DFT results

O vacancy in the vicinity of the a-InGa₃Zn₂O₈/a-Al₂O₃ interface, 1.6 Å deep in the a-InGa₃Zn₂O₈ layer measured from interface 2, bonded to 1 Ga and 2 Zn | HSE06 (remark: one site in one model; a metastable level; the glass itself may hold the carrier; this method missed its lab check) | Fermi level above the amorphous InGa₃Zn₂O₈ VBM at which charge states +1 and 0 have equal formation energy 2.58 eV | conduction band minimum of amorphous InGa₃Zn₂O₈ minus the (+1/0) charge transition level 0.28 eV | Fermi level above the amorphous Al₂O₃ VBM at which charge states +1 and 0 have equal formation energy 2.19 eV | conduction band minimum of amorphous Al₂O₃ minus the (+1/0) charge transition level 3.24 eV
O vacancy in the vicinity of the a-InGa₃Zn₂O₈/a-HfO₂ interface, depth in a-HfO₂ = 1.0 Å, relative to interface 1 | r²SCAN (remark: one site in one model; one charge is only metastable; the same calculation in HSE06 missed its lab check) | Fermi level above the amorphous InGa₃Zn₂O₈ VBM at which charge states +1 and 0 have equal formation energy 3.08 eV